Computed values

According to r2SCAN on r2SCAN+rVV10 geometries, a surface Cu atom (bonded to 9 Cu, and to W of the adsorbate; level with the adsorbate-free surface's top heavy atom; one of 2 alike) beside the adsorbed product of the step W(CO)6 → W(CO)5* + CO* on bare Cu(111) (coverage 1.14 per nm²) (remark: the product may have lower forms) has a Bader charge of Cu (ground state) of -0.06 e and a Bader charge of Cu (with the core hole, counting its charge) of 0.45 e.